{"compound": "2H-phase WSe2 (P63/mmc) with 6.25% substitution of Cl for Se (dopant density 2.0×10²¹ cm⁻³)", "system": "bulk layered host at its undoped r2SCAN+rVV10 lattice constants, regularly spaced neutral dopants, without spin-orbit effects", "method": "TASK on r2SCAN+rVV10 geometries", "remark": "not checked against measurements", "number of free electrons per dopant": 1}
{"compound": "ruthenium aluminide", "space_group": "Pm-3m, No. 221", "system": "randomly located aluminum vacancy defects (V_Al), orientational average without atomic motion, starting from ferromagnetic order, defects on 12% of aluminum positions or 6.1 out of 100 sites in the crystal", "method": "LDA + Kubo-Greenwood on PBEsol geometries", "remark": "relaxed without spin", "residual resistivity of one spin channel alone (spin parallel to the starting moments) [μΩ cm]": 77, "residual resistivity of one spin channel alone (spin antiparallel to the starting moments) [μΩ cm]": 77}
{"compound": "aqueous conversion of [Co(C2H4NO2)3]⁻ (octahedral, quartet, ligand bound by 3 amine N and 3 carboxyl O) to [Co(C2H4NO2)3(H2O)]⁻ (octahedral, quartet, ligand bound by 3 amine N and 2 carboxyl O)", "system": "balanced by liquid water; ligand, in any protonation state: glycinate", "method": "LC-ωPBE-D3(BJ)/SMD//B3LYP-D4 with no outer waters", "remark": "not checked against measurements", "standard Gibbs energy change at 25 °C [kJ/mol]": 29.9}
{"compound": "Si2H6* → SiH3SiH2* + H* on Ru/Si-terminated RuSi(110) (CsCl-type) with 14.4 Si per nm² already adsorbed", "system": "supercell area of 0.97 nm²", "method": "harmonic transition-state theory on RPBE//rev-vdW-DF2", "remark": "the reactant is unbound in this method, so this means little", "log10 of the forward rate constant in s⁻¹ (200 °C)": 3.7, "log10 of the forward rate constant in s⁻¹ (300 °C)": 5.1, "log10 of the forward rate constant in s⁻¹ (400 °C)": 6.1}
{"compound": "baddeleyite (zirconium oxide)", "system": "La–vacancy defect pair (LaZr–VO), charge -2, spin 1/2, on the O site with 3 Zr at a mean 2.09 Å, about C1 symmetry, nucleus: O with 4 Zr at 2.11 to 2.46 Å, 2.46 Å from the atom with the most spin", "method": "r2SCAN on HSE06 geometries", "quadrupole coupling eQVzz/h of ¹⁷O [MHz]": -0.89, "net spin on the atom (in its Voronoi cell) [electrons]": 0.011}
{"compound": "gaseous SiCl3(iPr-amd)", "system": "name: trichloro(N,N'-diisopropylacetamidinato)silane", "method": "ωB97M-V//ωB97X-D3(BJ)", "C 2p share of the extra electron's orbital in the relaxed anion [%]": 48, "N 2p share of the extra electron's orbital in the relaxed anion [%]": 24, "H 1s share of the extra electron's orbital in the relaxed anion [%]": 6, "Si 3p share of the extra electron's orbital in the relaxed anion [%]": 6, "C 2s share of the extra electron's orbital in the relaxed anion [%]": 6, "share of the extra electron's orbital in the relaxed anion that lies outside the free atoms' occupied shells [%]": 6}
{"compound": "Si–O bond-breaking reaction in H3PO4-assisted aqueous hydrolysis of a low-k organosilicate, modeled by the Si(CH3)2F-OSiH3 cluster", "system": "explicit solvation by 3 further H2O, 1 mol dm⁻³ etchant, by an associative mechanism", "method": "r2SCAN-D4/SMD//B3LYP-D4", "remark": "this method missed its lab check; the change with temperature is unreliable", "log10 of the Eyring rate per bond in s⁻¹ (80 °C, 1 mol/L of etchant)": -0.8, "log10 of the Eyring rate per bond in s⁻¹ (160 °C, 1 mol/L of etchant)": -0.2}
{"compound": "fluorinated anatase TiO2(001), with 4.7 terminal F per nm²", "system": "recoil ejection of TiF from the surface, TiF launched as a whole along the outward normal, its Ti having 4 bonds to surface O and lying 1.45 Å below the outermost atom, 1.28 nm² surface cell, T = 0 K", "method": "r2SCAN molecular dynamics", "remark": "not checked against measurements; the threshold for a recoil of one of its atoms alone could be quite different", "threshold recoil energy (at which the Ti leaves as TiFO) [eV]": 14.7}
{"compound": "m-HfO2(-111) surface with mixed hydroxylation, 2.3 bridging and 2.3 terminal OH per nm²", "system": "reaction Co(CO)3(NO) → Co(CO)2(NO)* + CO (neutral ligand's displacement), 1.31 nm² supercell", "method": "RPBE//r2SCAN+rVV10", "remark": "not checked against measurements; a more strongly bound state lies off this path", "adsorption energy before reaction (negative if bound) [eV]": 0.50}
{"compound": "amorphous multicomponent oxide with In, Ga and Zn cations in a mole ratio of 1:4:1", "system": "O atom (bonded to 3 Ga; 2.96 Å from the defect) at an O vacancy (charge 0; the missing O was bonded to 2 Ga and 1 Zn; nearest metals Zn at 1.3 Å, Ga at 1.5 Å, Ga at 2.9 Å, Ga at 3.2 Å and Ga at 3.3 Å)", "method": "r2SCAN", "remark": "not checked against measurements; a learned potential made the glass; with the core hole its sign may differ", "initial-state O 1s binding-energy shift (relative to its element's mean in the defect-free film) [eV]": 0.71, "initial-state O 1s binding-energy shift (relative to the same atom without the defect) [eV]": 0.04}
{"compound": "product complex of the vapor-phase ligand redistribution IrCl3 + SiH2Cl2 → IrHCl2 + SiHCl3", "system": "S = 1", "method": "ωB97X-D3(BJ)", "Ir-Cl distance (bond that the reaction breaks) [Å]": 2.75, "Ir-Cl Mayer bond order (bond that the reaction breaks)": 0.14, "Si-H distance (bond that the reaction breaks) [Å]": 4.50, "Si-H Mayer bond order (bond that the reaction breaks)": 0.00, "Ir-H distance (bond that the reaction forms) [Å]": 1.54, "Ir-H Mayer bond order (bond that the reaction forms)": 0.95}
{"compound": "low quartz SiO2(10-10) with 7.6 vicinal hydroxyls per nm²", "system": "Si atom (in SiH3; bonded to 3 H, and to O of the surface) of the adsorbed product of the step O-H* + SiH3(NiPr2) → O-SiH3* + HNiPr2, coverage = 0.76/nm2", "method": "PBEsol ΔSCF on r2SCAN+rVV10 geometries", "remark": "not checked against measurements; the product may have lower forms", "core-level Si 2p3/2 binding-energy shift (relative to Si bonded to 3 H and N in gaseous SiH3(NiPr2)) [eV]": 0.91}
{"compound": "decomposition of SiH3CH3* to CH3* + SiH3* on Cp-covered Co/Si-terminated CoSi(100) at 1.9 Cp/nm²", "system": "supercell area of 1.56 nm²", "method": "harmonic transition-state theory on r2SCAN+rVV10//rev-vdW-DF2", "remark": "the same calculation in rev-vdW-DF2 missed its lab check on clean surfaces' barriers; it may split as it lands; the slab's lower magnetic state isn't used", "log10 of the forward rate constant in s⁻¹ (200 °C)": 0.3, "log10 of the forward rate constant in s⁻¹ (300 °C)": 2.3, "log10 of the forward rate constant in s⁻¹ (400 °C)": 3.8}
{"compound": "Al(CH3)3* + ZrCl4* → Al(CH3)3Cl* + ZrCl3* on the Al-terminated (110) surface of D0₂₃ ZrAl3", "method": "harmonic transition-state theory on RPBE//rev-vdW-DF2", "log10 of the forward rate constant in s⁻¹ (200 °C, per site at unit coverages)": -3.1, "log10 of the forward rate constant in s⁻¹ (300 °C, per site at unit coverages)": -0.1, "log10 of the forward rate constant in s⁻¹ (400 °C, per site at unit coverages)": 2.0, "log10 of the backward rate constant in s⁻¹ (300 °C, per site at unit coverages)": 4.6}
{"compound": "reaction Rh(CH2CHCH2)(CO)2* → Rh(CH2CHCH2)(CO)* + CO* on Si-terminated MnP-type RhSi(011) (axes b < a < c) precovered with 12.6 H per nm²", "system": "supercell area of 1.58 nm²", "method": "optB88-vdW//rev-vdW-DF2", "remark": "the same calculation in rev-vdW-DF2 missed its lab check on clean surfaces' barriers; the surface itself rearranges; the layer rearranges into a higher form than its reference, and a lower one may exist; no saddle was found on the path; the clean surface's value is doubtful", "energy of the proposed path's top less that on the clean surface, both relative to the gas [eV]": 1.83}
{"compound": "Al2O3/GaN(0001) interface", "system": "added F atom (bonded to 2 Ga at 1.94 to 2.04 Å with an angle of 123°; 1.8 Å into the GaN from the interface at the Ga face (0001) of GaN) at an N vacancy with added 2 F (charge +1; 1.1 Å into the GaN from the interface at the Ga face (0001) of GaN) in a stack", "method": "HSE06", "remark": "one small model of the interface; the glass has partly ordered; includes a wider rearrangement of the stack", "intrinsic-atomic-orbital (IAO) charge of F (ground state) [e]": -0.46}
{"compound": "interstitial O in loosely packed, low-density amorphous InGaZnO4 (5.53 g/cm³)", "system": "site whose relaxed q = 0 state is a peroxy group, bonds in Å: first O to Ga 1.87 and Zn 1.95, second O to Zn 1.96 and 2.19", "method": "HSE06 (relaxed in HSE06)", "remark": "a learned potential made the glass; not checked against measurements, and a related check on crystals missed; one site in one model; includes a lasting rearrangement of the glass; the glass itself moved as HSE06 relaxed it", "transition level below conduction band (0/-1) [eV]": 1.66, "transition level above valence band (0/-2) [eV]": 1.19, "transition level above valence band (0/-1) [eV]": 1.12}
{"compound": "amorphous In-Ga-O with In:Ga = 1:5", "system": "Ga atom (bonded to 5 O; 2.98 Å from the defect) at an O vacancy (charge +2; the missing O was bonded to 3 Ga; nearest metals Ga at 2.0 Å, Ga at 2.0 Å, Ga at 2.3 Å, Ga at 2.8 Å and Ga at 3.0 Å)", "method": "r2SCAN", "remark": "not checked against measurements; a learned potential made the glass; without the cell's charged background, about 0.2 eV higher per unit of positive charge; with the core hole its sign may differ", "initial-state Ga 1s binding-energy shift (relative to its element's mean in the defect-free film) [eV]": -0.13, "initial-state Ga 1s binding-energy shift (relative to the same atom without the defect) [eV]": 0.36}
{"compound": "hexagonal La2O3", "space_group": "P-3m1", "system": "F on O's site next to Ge on La's site, charge -1, spin 1/2, on the O site with 4 La at a mean 2.39 Å, about C1 symmetry, nucleus: La with 7 O at 2.35 to 2.81 Å, 3.9 Å from the atom with the most spin", "method": "r2SCAN on HSE06 geometries", "remark": "this charge is never the stable one; the isotropic part lacks core polarization", "isotropic ¹³⁹La hyperfine coupling a [MHz]": 18.7, "axial ¹³⁹La hyperfine coupling b (A∥ = a + 2b) [MHz]": 2.03}
{"compound": "diffusion of subsurface F toward the Al-terminated θ-CuAl2(001) surface", "system": "1.4 F/nm², most stable site at 2.15–5 Å depth → most stable site at depth ≤ 2.15 Å", "method": "rev-vdW-DF2 + harmonic transition-state theory", "remark": "not checked against measurements", "log10 of the rate constant in s⁻¹ (200 °C)": 5.8, "log10 of the rate constant in s⁻¹ (300 °C)": 7.0, "log10 of the rate constant in s⁻¹ (400 °C)": 7.8}
{"compound": "amorphous multicomponent oxide with In, Ga and Zn cations in a mole ratio of 2:3:1", "system": "O atom (neighbours Ga at 1.79 Å (which has 4 O), In at 2.09 Å (6 O); 3.47 Å from the defect) at an O vacancy (charge +2; the missing O was bonded to 1 In, 1 Ga and 1 Zn; nearest metals In at 2.8 Å, Zn at 2.9 Å, Ga at 3.1 Å, In at 3.3 Å and Ga at 3.5 Å), spectral broadening 1 eV, measured ZnO peak used as the energy calibration standard", "method": "LAK with a full core hole on r2SCAN geometries", "remark": "not checked against measurements; a learned potential made the glass; includes a lasting rearrangement of the glass", "peak cross-section of the O K-edge absorption (1st of 3 peaks) [Mb]": 1.07, "peak cross-section of the O K-edge absorption (2nd of 3 peaks) [Mb]": 0.67, "peak cross-section of the O K-edge absorption (3rd of 3 peaks) [Mb]": 0.44}
{"compound": "bare (001) surface of C54-TiSi2", "system": "C atom (in C3H9Si; bonded to 3 H and Si; one of 2 alike) of reacted SiMe3(OMe) (split into C3H9Si (on Si and Ti) and CH3O (on Ti)), coverage = 0.64/nm2", "method": "PBEsol ΔSCF on r2SCAN+rVV10 geometries", "remark": "not checked against measurements; the thin slab distorts; the surface is metastable, as it has a lower form; other products may be lower", "core-level C 1s binding-energy shift (relative to C bonded to 3 H and Si in gaseous SiMe3(OMe), after adding the adsorbate-free surface's work function) [eV]": -1.78}
{"compound": "hydroxylated cubic bixbyite In2O3(111) (3.4 bridging OH/nm²)", "system": "surface O atom (bonded to 3 In; accepting an H bond from N; 0.5 Å below the adsorbate-free surface's top heavy atom) beside reacted Hf(NMe2)4 (turned into C8H25HfN4 (with H from the slab, on In and O)), coverage = 0.56/nm2", "method": "HSE06 ΔSCF on r2SCAN+rVV10 geometries", "remark": "its lab check passed, but had no case like this; other products may be lower", "core-level O 1s binding energy (from the vacuum level of the adsorbate-free surface, calibrated to one measured line) [eV]": 533.48, "core-level O 1s binding-energy shift (relative to the substrate's own line) [eV]": -0.35}
{"compound": "boron nitride", "space_group": "F-43m, No. 216", "system": "Bi substituting for B (BiB), at the chemical-potential limit giving the lowest formation energy, Δμ(Bi) = 0 eV, Δμ(B) = -1.6 eV (elemental references)", "method": "r2SCAN with HSE06 band edges", "remark": "not converged with the cell's size; the defect may not keep this charge in a larger cell; not checked against measurements", "formation energy with Fermi level at valence band top (charge -1) [eV]": 23.32}
{"compound": "amorphous In-Zn oxide (In:Zn = 1:5)", "system": "O atom (bonded to 1 In and 3 Zn; 3.00 Å from the defect) at interstitial H (charge -1; as H on metal; nearest metals Zn at 1.6 Å, Zn at 1.6 Å, Zn at 2.6 Å, Zn at 2.7 Å and Zn at 2.9 Å)", "method": "r2SCAN", "remark": "not checked against measurements; a learned potential made the glass; the structure isn't a minimum in HSE06; usually not the lowest form at this charge; includes a lasting rearrangement of the glass; without the cell's charged background, about 0.2 eV higher per unit of positive charge; with the core hole its sign may differ", "initial-state O 1s binding-energy shift (relative to its element's mean in the defect-free film) [eV]": 0.29, "initial-state O 1s binding-energy shift (relative to the same atom without the defect) [eV]": -0.23}
{"compound": "O vacancy with 2 added F atoms near the amorphous HfO2/amorphous InGaZn4O7 interface", "system": "depth in a-HfO2 = 1.8 Å, relative to interface 1", "method": "HSE06", "remark": "one site in one model; the defect moves or rebonds away from this site; a lower structure may be missing; not checked against measurements", "binding energy (positive if bound) relative to 2 separate atoms of interstitial F 4.1 Å into the amorphous HfO2 (Fermi level at the VBM of amorphous InGaZn4O7) [eV]": 0.19, "binding energy (positive if bound) relative to 2 separate atoms of interstitial F 4.1 Å into the amorphous HfO2 (Fermi level at mid-gap of amorphous InGaZn4O7) [eV]": 0.19}
{"compound": "an O vacancy with added NH near the interface of SiO2 on the polar faces of 4H-SiC", "system": "0.7 Å into the amorphous SiO2 from interface 2, the C face, (000-1), of 4H-SiC against SiO2", "method": "HISS", "remark": "one site in one model; the same calculation in HSE06 missed its lab check", "transition level above valence band of 4H-SiC (+1/0) [eV]": 0.54}
{"compound": "HCO adsorbed on Rh(111) precovered with 1.3 acac per nm²", "system": "1.57 nm² cell, acac: acetylacetonate", "method": "r2SCAN+rVV10//rev-vdW-DF2", "remark": "the same calculation in rev-vdW-DF2 missed its lab check on clean surfaces; the slab's lower magnetic state isn't used", "formation energy (against CH4(g), H2O(g) and H2(g)) [eV]": 1.26}
{"compound": "amorphous multicomponent oxide with In, Ga and Zn cations in a mole ratio of 1:2:1", "system": "O atom (bonded to 2 Ga; 3.14 Å from the defect) at an O vacancy (charge 0; the missing O was bonded to 1 In and 2 Zn; nearest metals Zn at 1.6 Å, In at 1.6 Å, Zn at 1.9 Å, Ga at 3.4 Å and Ga at 3.6 Å)", "method": "LAK on r2SCAN geometries", "remark": "such values missed their lab check; a learned potential made the glass", "quadrupole coupling C_Q of ¹⁷O [MHz]": 3.84}
{"compound": "loss of one H atom from adsorbed CHCCHCCH to the Ir(100) surface, leaving CHCCHCC* and H*", "method": "r2SCAN+rVV10//rev-vdW-DF2", "remark": "the same calculation in rev-vdW-DF2 missed its lab check", "activation barrier from the adsorbed reactant [eV]": 0.96}
{"compound": "wurtzite GaN with Lu on 33.3% of the cation sites", "system": "(0001) film at +2% biaxial strain, one quasi-random Ga32Lu16N48 cell, single domain", "method": "r2SCAN", "remark": "not checked against measurements", "elastic constant C11 [GPa]": 242, "elastic constant C12 [GPa]": 115, "elastic constant C13 [GPa]": 110, "elastic constant C33 [GPa]": 197, "elastic constant C44 [GPa]": 81}
{"compound": "platinum silicide", "space_group": "Pnma, No. 62", "system": "freestanding [001]-oriented nanowire, 0.95 nm in diameter,, 28-atom Pt14Si14 repeat unit, axial transport at 300 K", "method": "PBEsol on rescaled r2SCAN geometries", "remark": "not checked against measurements; partly reconstructed from the ideal cut; gapped, so only thermal carriers conduct and the value is very unsure", "ballistic conductance [G₀]": 1.41, "ballistic conductance per cross-sectional area [×10¹⁵ S/m²]": 0.155, "ratio to the bulk's ballistic conductance per area": 0.390, "ratio to the bulk's conductivity (at the same constant relaxation time)": 0.113}